DFT results

Ti3P-type Ta3Ge / DFT (r2SCAN) / E_form -0.3 eV atom⁻¹
C26H20N4O18Tb2 (P-1) / r2SCAN+rVV10 / E_form -0.7 eV atom⁻¹
Pt5Ag (Cmmm) / DFT (r2SCAN) / E_form 0.0 eV atom⁻¹
La7CoBr12 (R-3) / r2SCAN+rVV10 / E_form -1.9 eV atom⁻¹